Calculated properties

According to HSE06 ΔSCF, a Si atom (bonded to 3 O at 1.62 to 1.64 Å and 1 Si at 2.36 Å; 0.2 Å into the amorphous SiO2 from the interface) in a stack of nitrided SiO2 on (001) silicon (remark: atoms' shifts narrowly missed their lab check; one small model of the interface; the frozen core made Si's shifts 12% too large in test molecules; includes this model's interface dipole) has a Si 2p core-level shift with respect to the mean binding energy in the silicon interior of 2.58 eV.